Task: estimate the HSE06+D3(BJ)//r2SCAN+rVV10 result for Al2/H-Si(111), with one H on every top Si atom (lowest-energy isomer identified, without surface reaction) (remark: the same calculation in r2SCAN+rVV10 missed its lab check; rests on an intact structure that is metastable against reacting with the surface).
Answer: per-atom atomisation energy of the adsorbed cluster into gas-phase atoms, leaving the clean slab 1.39 eV